At the PBEsol on HSE06 geometries level, a Ge dangling bond (backed by two Ge and one O) with P in place of the Ge (charge 0; 0.3 Å into the Ge from the interface; nearest its centre are P at 0.0 Å, O at 1.7 Å and Ge at 2.4 Å) in a stack of HfO₂/Ge(001) interface (remark: atoms' shifts narrowly missed their lab check; one small model of the interface; includes a wider rearrangement of the stack) shows a defect-induced initial-state Ge 2p binding-energy shift averaged over 2 atoms 4.2 Å from the defect center of -0.02 eV and an initial-state O 1s binding energy shift due to the defect, for a single atom 4.2 Å from the defect centre of 0.03 eV.
At the PBEsol on HSE06 geometries level, a Ge vacancy (charge -2; 7.8 Å into the Si0.5Ge0.5 from the interface; nearest its centre are Si at 1.2 Å, Ge at 2.1 Å and Si at 2.1 Å) in a stack of heteroepitaxial Si₀.₅Ge₀.₅ on Si(001) constrained to the substrate's in-plane lattice constant (remark: atoms' shifts narrowly missed their lab check; one small model of the interface) shows an initial-state Ge 2p binding energy shift due to the defect, for a single atom 3.8 Å from the defect centre of -0.37 eV, a defect-induced Si 2p XPS binding energy shift in the initial-state approximation, averaged over the 2 atoms forming the lower-valued of 2 sets located 3.8 Å from the center of the defect of -0.49 eV, an initial-state ΔBE(Si 2p) due to the defect (single atom, higher ΔBE of 2 site types 3.8 Å from defect center) of -0.28 eV, a defect-induced initial-state Si 2p binding-energy shift averaged over 2 atoms 3.9 Å from the defect center of -0.48 eV, a defect-induced initial-state Ge 2p binding-energy shift averaged over 2 atoms 4.0 Å from the defect center of -0.50 eV and an initial-state Ge 2p binding energy shift due to the defect, for a single atom 4.4 Å from the defect centre of -0.35 eV.